## B11 TiAu [P4/nmm], sodium-on-titanium substitution (Na$_{\mathrm{Ti}}$), 1 out of 16
GAM results
remark: doubtful: it includes the strain energy of another functional's geometry
ΔE$_{sub}$: 2.71 eV

## rock-salt InP [Fm-3m], Ni substituting for In, 1 in 16
MACE-MPA-0 (machine-learned potential) results
remark: doubtful
ΔE$_{sub}$: -0.24 eV

## Ag1 Co1 Ru6 [P4/mmm], cadmium-on-silver substitution (Cd$_{\mathrm{Ag}}$), 1 out of 4
DFT (PBEsol) results
ΔE$_{sub}$: -0.08 eV

## Cd7ZnSeTe7 [Cm], Sb substituting for Te (site 3 of 7), 1 in 21
mBEEF results
remark: doubtful: it includes the strain energy of another functional's geometry
ΔE$_{sub}$: 1.74 eV

## Pb3Hf2SnO9 [P3m1], S substituting for O (site 2 of 3), 1 in 18
hybrid DFT (HSE06) results
remark: doubtful: it includes the strain energy of another functional's geometry
ΔE$_{sub}$: 3.18 eV

## Hf1 Pt1 S8 Sn2 [P3m1], bromine-on-sulfur substitution (Br$_{\mathrm{S}}$) (site 6 of 8), 1 out of 24
PET-OMat-S (machine-learned potential) results
remark: doubtful: it includes the strain energy of another functional's geometry
ΔE$_{sub}$: 0.02 eV

## As2 Ca1 Cu2 Sr1 [P$\bar{3}$m1], silicon-on-arsenic substitution (Si$_{\mathrm{As}}$), 1 out of 8
DFT (PBEsol) results
ΔE$_{sub}$: 1.14 eV

## epsilon-titanium(II) oxide, palladium-on-titanium substitution (Pd$_{\mathrm{Ti}}$) (6-fold site), 1 out of 18
DFT (PBEsol) results
ΔE$_{sub}$: 5.53 eV